Simulation summary

InGaZnO4 quenched into the amorphous state at 270 K ps⁻¹, Zn atom (bonded to 5 O at 1.94 to 2.24 Å), pristine, quenched model 3 by r2SCAN (remark: such values missed their lab check; a learned potential made the glass) → quadrupole coupling C_Q of ⁶⁷Zn 23.9 MHz, field-gradient asymmetry η 0.26